{"formula": "wurtzite HgTe", "case": "wurtzite-type initial configuration", "xc": "MACE-MPA-0 (machine-learned potential)", "ΔE_f [eV atom⁻¹]": -0.19, "experiment": "HgTe (F-43m): formation enthalpy -7.6 kcal/mol (298 K)"}
{"formula": "Pd2BaP2", "sg": "P4/mmm, #123", "xc": "LDA", "remark": "doubtful: it includes the strain energy of another functional's geometry", "ΔE_f [eV atom⁻¹]": -0.85}